Calculated properties

## Y4SiGeTe2 (P2/m), As substituting for Te (site 1 of 2), 1 in 8
PBEsol results
substitution energy E_sub: 0.58 eV

## Sr2CaO3 (Fddd), Sb substituting for Ca, 1 in 4
HSE06 results
remark: doubtful: it includes the strain energy of another functional's geometry
substitution energy E_sub: 6.82 eV

## Mg2Zn3Ga4 (Fmmm), Cd substituting for Ga, 1 in 16
BEEF-vdW results
remark: doubtful: it includes the strain energy of another functional's geometry
substitution energy E_sub: 0.07 eV

## rhombohedral zinc germanate, bismuth-for-germanium substitution, 1 out of 6
r2SCAN results
substitution energy E_sub: 3.93 eV

## Pd6SnTe2 (Cm), titanium-for-tin substitution, 1 out of 4
rev-vdW-DF2 results
remark: doubtful: it includes the strain energy of another functional's geometry
substitution energy E_sub: -1.16 eV

## SrMg4La5 (P4/mmm), zirconium-for-lanthanum substitution (8-fold site), 1 out of 20
SevenNet-l3i5 (machine-learned potential) results
remark: doubtful: it relaxed to a cell whose proportions differ from the given one's by over 8%
substitution energy E_sub: 0.65 eV

## fluorite-type PtAl2 (Fm-3m), Sb substituting for Pt, 1 in 16
PBEsol results
substitution energy E_sub: 2.34 eV

## K3NaCu2As2 (Pm), cadmium-for-sodium substitution, 1 out of 4
LDA results
remark: doubtful: it includes the strain energy of another functional's geometry
substitution energy E_sub: 1.16 eV

## Heusler FeCo2Ga, rhodium-for-iron substitution, 1 out of 8
LDA results
remark: doubtful: it includes the strain energy of another functional's geometry
substitution energy E_sub: 0.60 eV

## In2Al4As3Sb3 (P1), Sn substituting for As (next to 3 Al and 1 In), 1 in 6
MS2 results
remark: doubtful: it includes the strain energy of another functional's geometry
substitution energy E_sub: 1.60 eV

## Rb2SrCaAs2 (P-4m2), S substituting for As, 1 in 8
r2SCAN results
substitution energy E_sub: -0.59 eV

## TiCo2Al2 (R3m), manganese-for-cobalt substitution (next to 6 Al and 6 Co), 1 out of 14
r2SCAN results
remark: doubtful: it includes the strain energy of another functional's geometry
substitution energy E_sub: -0.11 eV

## Pt3SSe3Te2 (Cm), bromine-for-tellurium substitution (site 2 of 2), 1 out of 12
SevenNet-0 (machine-learned potential) results
remark: doubtful: it includes the strain energy of another functional's geometry
substitution energy E_sub: 0.08 eV

## D019 MoCo3 (P63/mmc), tungsten-for-cobalt substitution, 1 out of 18
PBEsol results
substitution energy E_sub: 1.23 eV

## LaRhSn5 (P4/mmm), In substituting for Sn (11-fold site), 1 in 20
PET-OMat-S (machine-learned potential) results
substitution energy E_sub: -0.14 eV

## gamma-InSe (R3m), Y substituting for In (site 1 of 2), 1 in 14
LDA results
remark: doubtful: it includes the strain energy of another functional's geometry
substitution energy E_sub: -1.64 eV

## Cd7STe6 (R3m), gallium-for-cadmium substitution (site 5 of 7), 1 out of 21
r2SCAN results
remark: doubtful
substitution energy E_sub: 1.02 eV

## Hf2CoAl8 (P4/mmm), zirconium-for-hafnium substitution, 1 out of 8
r2SCAN results
substitution energy E_sub: -0.39 eV

## TiNbAl2 (I-4m2), tin-for-aluminum substitution (site 1 of 2), 1 out of 18
AM05 results
remark: doubtful: it includes the strain energy of another functional's geometry
substitution energy E_sub: 0.19 eV

## CdZn3S2Te2 (P3m1), selenium-for-tellurium substitution (site 1 of 2), 1 out of 8
PBEsol results
substitution energy E_sub: -0.59 eV

## In2GaP2Sb (Cm), magnesium-for-indium substitution (next to 3 P and 1 Sb), 1 out of 12
r2SCAN+SOC results
substitution energy E_sub: -0.37 eV

## PuRuB4 (Cmmm), tungsten-for-plutonium substitution, 1 out of 4
LDA results
remark: not the ground state; doubtful: it includes the strain energy of another functional's geometry
substitution energy E_sub: 3.52 eV

## MgPbSe2 (C2/m), Br substituting for Se (next to 3 Mg and 3 Pb), 1 in 16
LAK results
remark: doubtful: it includes the strain energy of another functional's geometry
substitution energy E_sub: 0.18 eV

## NiAs-type NbS (P63/mmc), Cl substituting for S, 1 in 18
r2SCAN+SOC results
substitution energy E_sub: 1.70 eV